Crystal; Space group; Theory; Remark; Result
monoclinic Ga4La2Y3; P21/c; r²SCAN; -; "mean Bader basin volume (La) 26.3 Å³; mean Bader basin volume (Y) 18.4 Å³; mean Bader basin volume (Ga) 33.3 Å³"
rhombohedral Mo4Ti; R-3m; r²SCAN; -; "field gradient Vzz (Ti) 0.20 ×10²¹ V/m²; field gradient's asymmetry (Ti) 0.00; quadrupole coupling size (Ti) 1.20 MHz; highest NQR line (Ti) 0.258 MHz"
triclinic Bi4Ga2In5; P-1; r2SCAN+rVV10; -; volume 28 Å³ per atom
rhombohedral Ge2Mg2Rh3; R3m; r²SCAN; -; "mean Bader basin volume (Mg) 5.4 Å³; mean Bader basin volume (Rh) 20.3 Å³; mean Bader basin volume (Ge) 18.1 Å³"
hexagonal RuS6Ta3; P6322; r²SCAN; -; bulk modulus 121 GPa
orthorhombic CoCuSn4Sr2; Amm2; r²SCAN; -; states at Fermi level with spin-orbit coupling 0.40 per eV per atom
LaMnCoGe2; I-4m2; r²SCAN; -; "shear modulus 67.1 GPa; Young's modulus 162 GPa; Poisson ratio 0.20; density 7.17 g/cm³; hydrostatic bulk modulus 91.0 GPa; universal anisotropy index 0.25"
tetragonal RhSnY2; P4/mmm; r²SCAN; -; resistivity times mean free path along worst axis 20.1 ×10⁻¹⁶ Ω m²
triclinic Ca2CuIrO6; P-1; r²SCAN; -; net magnetic moment 0.0 μB per atom
La4Sb3; I-43d; r2SCAN+rVV10; -; "quadrupole coupling size (Sb) 87.6 MHz; highest NQR line (Sb) 26.3 MHz"
orthorhombic Cl6Cs2RbU; Pmmn; HSE; -; sizes of the largest moments within atomic spheres (U) 2.71 μB
orthorhombic AmEuO7Zr2; Imma; r²SCAN; -; "site moments (Eu) 6.17 μB; site moments (Am) 5.22 μB"
rhombohedral O12P3SbTi; R3c; r²SCAN; -; "electrons per atom (filled shells, Ti 3d) 1.9; band centre from the valence band top (filled shells, Ti 3d) -3.94 eV; electrons per atom (filled shells, Sb 5s) 0.6; band centre from the valence band top (filled shells, Sb 5s) -10.64 eV; electrons per atom (filled shells, Sb 5p) 1.1; band centre from the valence band top (filled shells, Sb 5p) -7.18 eV"
orthorhombic InLaMgSn; Pmmm; r²SCAN; -; "field gradient Vzz (La) -2.99 ×10²¹ V/m²; field gradient's asymmetry (La) 0.60; quadrupole coupling size (La) 14.9 MHz; highest NQR line (La) 3.07 MHz; field gradient Vzz (Mg) 0.53 ×10²¹ V/m²; field gradient's asymmetry (Mg) 0.63"
rhombohedral As3CsO12Zr2; R-3c; r²SCAN; -; "energy above hull 0.0 meV/atom; cohesive energy 5.33 eV/atom; density 4.09 g/cm³"
orthorhombic Nb3Ta3W2; Pmmm; r²SCAN; metallic, and in good metals electrons carry most of the heat; "bulk over shear modulus 4.12; longitudinal sound speed 4.50 km/s; transverse sound speed 1.93 km/s; mean sound speed 2.18 km/s; Debye temperature 250 K; minimum lattice thermal conductivity 0.69 W/(m K)"
tetragonal Ag2Al2In; P4/mbm; r²SCAN; -; volume 19 Å³ per atom
triclinic Fe4IrNi7; P-1; r²SCAN; -; "electrons per atom (filled shells, Fe 3d) 6.6; band centre from the Fermi level (filled shells, Fe 3d) -3.21 eV; electrons per atom (filled shells, Ni 3d) 8.8; band centre from the Fermi level (filled shells, Ni 3d) -2.29 eV; electrons per atom (filled shells, Ir 5d) 8.1; band centre from the Fermi level (filled shells, Ir 5d) -3.49 eV"
hexagonal CoHf6In2; P-62m; r²SCAN; -; states at Fermi level with spin-orbit coupling 0.98 per eV per atom
cubic Fe3NPd; Pm-3m; r²SCAN; -; "plasma frequency 3.47 eV; rms Fermi velocity 2.84 ×10⁵ m/s; resistivity times mean free path 12.5 ×10⁻¹⁶ Ω m²; spin polarisation of current -31 %"
orthorhombic Co2SnZr6; Immm; r²SCAN; -; formation energy -0.2 eV per atom
hexagonal GeNi3Y2; P63/mmc; r²SCAN; -; mean interband ε2 from 800 to 2500 nm 37
trigonal Al2GaY3; P-3m1; r²SCAN; -; states at the Fermi level 0.33 per eV per atom
cubic perovskite barium metagermanate; -; r²SCAN; -; "permittivity at 633 nm (ε1) 4.5; permittivity at 633 nm (ε2) 1.2"